Calculated properties

Hf₃Ni₄Ge₂Si₂ (C2/m, monoclinic) / BEEF-vdW / density of electronic states g(E) within roughly 0.4 eV on either side of the Fermi level 0.371 states/eV per atom
CaAu₆Zn₆ (C2/m, monoclinic), neutral V_Zn (site 2 of 2), supercell size: 26 atoms / DFT (r2SCAN) / density of electronic states g(E) within roughly 0.4 eV on either side of the Fermi level 0.290 states/eV per atom
LaSnSe (P4/nmm), neutral Sn-on-La antisite, 24-atom cell, from the pure elements / r2SCAN+SOC (remark: doubtful: it includes the strain energy of another functional's geometry) / E_form 4.7 eV
Ca₃TaNb₃N₈ (R3̄m, rhombohedral), P_N (3-fold site), doped with 6.25% phosphorus / DFT (r2SCAN) / density of electronic states g(E) within roughly 0.4 eV on either side of the Fermi level 0.259 states/eV per atom
CdI2-type silicon disulfide (P3̄m1, trigonal), Br_S, site fraction 1/36 / vdW-DF-cx / calculated largest Eg near the Fermi energy 1.318 eV / calculated occupied-unoccupied gap 0.000 eV
spinel cadmium indium selenide, neutral V_Cd, 28-atom supercell, elemental reference states / DFT (r2SCAN) / E_form 3.5 eV
YMnC₂ (P6₃/mmc, hexagonal) / PET-OMat-S (machine-learned potential) / Hill shear modulus 104.2 GPa / Young's modulus (Voigt–Reuss–Hill average) 244.6 GPa / elastic constant C11 209.0 GPa / elastic constant C12 31.89 GPa / elastic constant C13 91.54 GPa / elastic constant C33 341.8 GPa
Cu₃AgSb₄S₈ (Pm, monoclinic) / hybrid DFT (HSE06) / density 4.992 g/cc / mean distance to the closest neighbouring atom 2.372 Å / lattice parameter a 6.109 Å / b 3.820 Å / unit cell dimension c 14.85 Å / lattice angle β of the conventional cell 90.37 °
HfTaB₄(112̄0) surface (P6/mmm, hexagonal), film thickness 7.8 Å / rMS-RPBEl (remark: doubtful: it includes the strain energy of another functional's geometry) / surface formation energy 2.8 J/m²
ordered CuAlSTe₀.₇₅Se₀.₂₅ (Pm, monoclinic) / DFT (LDA) (remark: doubtful: it includes the strain energy of another functional's geometry) / formation energy -0.5 eV atom⁻¹
Ti₂TaSi₆ (C222, orthorhombic) / DFT (PBEsol) / transverse sound velocity vt of the polycrystalline aggregate 4.905 km s⁻¹ / Debye temperature from elastic constants 667.4 K
Sr₂TeBr₂ (R3̄m, rhombohedral) / r2SCAN+D3(BJ) / effective mass of electrons 0.60 m_e
Y₅Ga₂Sn (Fmmm, orthorhombic), neutral V_Ga, supercell size: 32 atoms / r2SCAN+D3(BJ)+SOC / density of electronic states g(E) within roughly 0.4 eV on either side of the Fermi level 0.935 states/eV per atom
Ti₆CuAl (P6̄m2, hexagonal) / HSEsol / density of electronic states g(E) within roughly 0.4 eV on either side of the Fermi level 0.918 states/eV per atom
Sr3PtSn3 (P-1), Ge substituting for Sn (next to 1 Pt and 1 Sn), 1 in 12 / r2SCAN+D3(BJ)-ATM / density of electronic states g(E) within roughly 0.4 eV on either side of the Fermi level 0.402 states/eV per atom
CaLaFe₂O₆ (Pmn2₁, orthorhombic), Y_La, site fraction 1/4 / HISS / M_tot per cell 36 μB / largest atomic spin magnetic moment 4.005 μB
Ni3In (P63/mmc), Pt substituting for Ni, 1 in 18 / MACE-MPA-0 (machine-learned potential) / energy of substitution -0.5 eV
Sr4GeS5 (I4), neutral Ge vacancy, 40-atom cell / revM11 / calculated largest Eg near the Fermi energy 6.340 eV / calculated occupied-unoccupied gap 6.340 eV
Hf₃Co₂Ni₂Si₅ (Pmm2, orthorhombic) / DFT (r2SCAN) / lattice parameter a 3.962 Å / b 8.061 Å / unit cell dimension c 5.723 Å
Pt₂PdAu₉ (P4/mmm, tetragonal), neutral V_Pt, 24-atom supercell, elemental reference states / PET-OMat-S (machine-learned potential) / E_form 0.3 eV
Al₆As₅Sb (Pmm2, orthorhombic), neutral Al_Sb, supercell size: 72 atoms / hybrid DFT (HSE06) (remark: doubtful: a hybrid seldom loses a moment, so this one has probably kept a false state from its start) / calculated largest Eg near the Fermi energy 0.376 eV / M_tot per cell 0.000 μB / largest atomic spin magnetic moment 0.000 μB
BaTiAs2O8 (P-3), neutral Ti-on-As antisite, 36-atom cell, from the pure elements / DFT (PBEsol) (remark: doubtful: the cell isn't fully relaxed) / E_form -2.8 eV
LaNi₂Al₃ (P6/mmm, hexagonal), neutral V_Ni, 54-atom supercell, elemental reference states / r2SCAN+rVV10 / E_form 1.3 eV
Ba₂SrAlO (P4/mmm, tetragonal) / hybrid DFT (HSE06) / elastic constant C33 67.98 GPa / elastic constant C44 28.39 GPa / Hill-averaged Poisson ratio 0.239 / polycrystalline longitudinal elastic wave velocity vl 3.880 km s⁻¹ / transverse sound velocity vt of the polycrystalline aggregate 2.271 km s⁻¹ / Debye temperature from elastic constants 238.3 K